We ran CCSD(T)//ωB97X-D3(BJ) on the HCHO⁺ + H + 2e⁻ channel in electron ionization of gaseous OCH3 (parent molecule: methoxy radical) (remark: not checked against measurements) and found that its minimum energy thermochemically required for the reaction at 0 K is 11.70 eV.